{"compound": "HfMoN2", "space_group": "Pnma", "system": "(100) surface, 10.9 Å film", "method": "PBEsol", "specific surface energy [J/m2]": 3.31}
{"compound": "Ni2Cu3Al3", "space_group": "P-62m, #189", "system": "(10-10) slab, thickness t = 5.6 Å", "method": "MACE-MPA-0 (machine-learned potential)", "specific surface energy [J/m2]": 1.76}
{"compound": "Cd2HgSeTe2", "space_group": "Cm, #8", "system": "(010) slab, thickness t = 4.5 Å", "method": "N12-SX", "remark": "doubtful: it includes the strain energy of another functional's geometry", "specific surface energy [J/m2]": 0.14}
{"compound": "Sc4PtNi2Au", "space_group": "R-3m, #166", "system": "(10-10) slab, thickness t = 5.3 Å", "method": "r2SCAN+rVV10", "remark": "doubtful: it includes the strain energy of another functional's geometry", "specific surface energy [J/m2]": 1.66}
{"compound": "TiGa", "space_group": "I41/amd, #141", "system": "(001) slab, thickness t = 19.2 Å", "method": "LDA", "remark": "doubtful: it includes the strain energy of another functional's geometry", "specific surface energy [J/m2]": 1.60}
{"compound": "Cs3K2AuAs2", "space_group": "R-3m", "system": "(11-20) surface, 11.9 Å film", "method": "HSE06", "remark": "doubtful: it includes the strain energy of another functional's geometry", "specific surface energy [J/m2]": 0.27}
{"compound": "Pb2SeO4F2", "space_group": "C2/c", "system": "(110) surface, 8.7 Å film", "method": "LDA", "specific surface energy [J/m2]": 0.39}
{"compound": "VN", "space_group": "I41md, #109", "system": "(110) slab, thickness t = 6.6 Å", "method": "r2SCAN+rVV10", "specific surface energy [J/m2]": 3.67}
{"compound": "Bi2O2Se", "space_group": "C2/c", "system": "(001) surface, 5.7 Å film", "method": "HISS", "remark": "doubtful: it includes the strain energy of another functional's geometry", "specific surface energy [J/m2]": 0.30}
{"compound": "YRh4Ge2", "space_group": "P42/mnm", "system": "(001) surface, 5.8 Å film", "method": "HSE06", "remark": "doubtful: it includes the strain energy of another functional's geometry", "specific surface energy [J/m2]": 2.10}
{"compound": "Rb2Te5", "space_group": "C2/m, #12", "system": "(110) slab, thickness t = 20.2 Å", "method": "HSE06", "specific surface energy [J/m2]": 0.10}
{"compound": "BaZnSn2", "space_group": "Cmcm, #63", "system": "(001) slab, thickness t = 4.7 Å", "method": "HSE12s", "remark": "doubtful: it includes the strain energy of another functional's geometry", "specific surface energy [J/m2]": 0.60}
{"compound": "CaSnTeO6", "space_group": "P312, #149", "system": "(11-20) slab, thickness t = 5.3 Å", "method": "r2SCAN", "specific surface energy [J/m2]": 1.41}
{"compound": "Fe2Ni7", "space_group": "P-31m", "system": "(0001) surface, 12.0 Å film", "method": "r2SCAN", "specific surface energy [J/m2]": 2.00}
{"compound": "V5Cr4Ni", "space_group": "P4/mmm, #123", "system": "(101) slab, thickness t = 5.7 Å", "method": "PBEsol", "specific surface energy [J/m2]": 3.37}
{"compound": "Ru6Pt", "space_group": "R-3m, #166", "system": "(0001) slab, thickness t = 15.4 Å", "method": "HSE12s", "remark": "doubtful: it includes the strain energy of another functional's geometry", "specific surface energy [J/m2]": 2.69}